compound & symmetry & theory & remark & result & experiment \\
\hline
trigonal ScLuO$_{3}$ & No. 156 & MACE-MPA-0 (machine-learned potential) & - & elastic stiffness coefficient c$_{11}$ 268.2 GPa; elastic stiffness coefficient c$_{12}$ 147.4 GPa; elastic stiffness coefficient c$_{13}$ 107.9 GPa; elastic stiffness coefficient c$_{33}$ 189.9 GPa; elastic stiffness coefficient c$_{44}$ 85.76 GPa & - \\
tetragonal Hg$_{3}$Mn & No. 123 & PET-OMat-S (machine-learned potential) & - & elastic stiffness coefficient c$_{11}$ 51.41 GPa; elastic stiffness coefficient c$_{12}$ 54.12 GPa; elastic stiffness coefficient c$_{13}$ 54.18 GPa; elastic stiffness coefficient c$_{33}$ 51.44 GPa; elastic stiffness coefficient c$_{44}$ 12.77 GPa; highest Γ-point phonon frequency of the simulation cell 95.08 cm-1 & - \\
cubic CuW & No. 221 & PBE & doubtful: the cell is unstable against strain in DFT & elastic stiffness coefficient c$_{11}$ 44.03 GPa; elastic stiffness coefficient c$_{12}$ 329.9 GPa; elastic stiffness coefficient c$_{44}$ 127.6 GPa & - \\
rhombohedral PbGeP$_{2}$ & No. 160 & PBE+D3(BJ) & - & elastic stiffness coefficient c$_{11}$ 81.06 GPa; elastic stiffness coefficient c$_{12}$ 20.53 GPa; elastic stiffness coefficient c$_{13}$ 6.17 GPa; elastic stiffness coefficient c$_{33}$ 38.78 GPa; elastic stiffness coefficient c$_{44}$ -9.80 GPa & - \\
tetragonal Cu$_{5}$Ni$_{4}$Pt & No. 123 & EAM (force field) & doubtful: it relaxed to a cell whose proportions differ from the given one's by over 8% & elastic stiffness coefficient c$_{11}$ 94.71 GPa; elastic stiffness coefficient c$_{12}$ 146.8 GPa; elastic stiffness coefficient c$_{13}$ 103.6 GPa; elastic stiffness coefficient c$_{33}$ 176.3 GPa; elastic stiffness coefficient c$_{44}$ 72.25 GPa & - \\
rhombohedral ordered PbHf$_{0.5}$Ti$_{0.5}$O$_{3}$ & No. 160 & SevenNet-0 (machine-learned potential) & - & elastic stiffness coefficient c$_{11}$ 218.7 GPa; elastic stiffness coefficient c$_{12}$ 102.7 GPa; elastic stiffness coefficient c$_{13}$ 70.61 GPa; elastic stiffness coefficient c$_{33}$ 196.0 GPa; elastic stiffness coefficient c$_{44}$ -9.50 GPa & - \\
hexagonal NiTiPd$_{2}$Ge$_{2}$ & No. 187 & PET-OMat-S (machine-learned potential) & - & elastic stiffness coefficient c$_{11}$ 145.3 GPa; elastic stiffness coefficient c$_{12}$ 202.5 GPa; elastic stiffness coefficient c$_{13}$ 74.53 GPa; elastic stiffness coefficient c$_{33}$ 276.9 GPa; elastic stiffness coefficient c$_{44}$ 9.15 GPa & - \\
RbMg$_2$AsS & I$\bar{4}$m2 & PET-MAD-S 1.6 (machine-learned potential) & - & elastic stiffness coefficient c$_{11}$ 48.10 GPa; elastic stiffness coefficient c$_{12}$ 31.71 GPa; elastic stiffness coefficient c$_{13}$ 16.17 GPa; elastic stiffness coefficient c$_{33}$ 75.22 GPa; elastic stiffness coefficient c$_{44}$ -10.26 GPa & - \\
trigonal SnCu$_{2}$F$_{6}$ & No. 162 & PBE & doubtful: the cell is unstable against strain in DFT & elastic stiffness coefficient c$_{11}$ 88.20 GPa; elastic stiffness coefficient c$_{12}$ 69.58 GPa; elastic stiffness coefficient c$_{13}$ 70.65 GPa; elastic stiffness coefficient c$_{33}$ 102.3 GPa; elastic stiffness coefficient c$_{44}$ -32.29 GPa & - \\
Pt & - & GFN1-xTB (tight binding) & - & elastic stiffness coefficient c$_{11}$ 196.9 GPa; elastic stiffness coefficient c$_{12}$ 189.0 GPa; elastic stiffness coefficient c$_{44}$ -15.83 GPa & C11 = 346.7 GPa (fcc, 298 K), C12 = 250.7 GPa (single crystal, 300 K), C44 = 76.5 GPa (fcc) \\
CsCl-type IrZr & - & rVV10 & doubtful: the cell is unstable against strain in DFT & elastic stiffness coefficient c$_{11}$ 168.2 GPa; elastic stiffness coefficient c$_{12}$ 191.6 GPa; elastic stiffness coefficient c$_{44}$ 56.42 GPa & - \\
delta-TiH$_{2}$ & No. 225 & PBE & doubtful: the cell is unstable against strain in DFT & elastic stiffness coefficient c$_{11}$ 122.5 GPa; elastic stiffness coefficient c$_{12}$ 153.7 GPa; elastic stiffness coefficient c$_{44}$ -15.62 GPa & - \\
PdNiSi & F-43m & MACE-MPA-0 (machine-learned potential) & - & elastic stiffness coefficient c$_{11}$ 141.6 GPa; elastic stiffness coefficient c$_{12}$ 128.1 GPa; elastic stiffness coefficient c$_{44}$ -29.45 GPa & - \\
rhombohedral Zn & No. 166 & PBE & doubtful: the cell is unstable against strain in DFT & elastic stiffness coefficient c$_{11}$ 109.7 GPa; elastic stiffness coefficient c$_{12}$ 60.18 GPa; elastic stiffness coefficient c$_{13}$ 46.19 GPa; elastic stiffness coefficient c$_{33}$ 57.28 GPa; elastic stiffness coefficient c$_{44}$ -11.31 GPa & - \\
cubic LiCa$_{2}$Ge & No. 216 & PET-OMAD-S (machine-learned potential) & - & elastic stiffness coefficient c$_{11}$ 25.40 GPa; elastic stiffness coefficient c$_{12}$ 26.11 GPa; elastic stiffness coefficient c$_{44}$ 2.58 GPa & - \\
tetragonal TiCuRbN$_{2}$ & No. 115 & PBEsol & doubtful: the cell is unstable against strain in DFT & elastic stiffness coefficient c$_{11}$ 184.8 GPa; elastic stiffness coefficient c$_{12}$ 80.16 GPa; elastic stiffness coefficient c$_{13}$ 23.98 GPa; elastic stiffness coefficient c$_{33}$ 121.0 GPa; elastic stiffness coefficient c$_{44}$ -5.95 GPa & - \\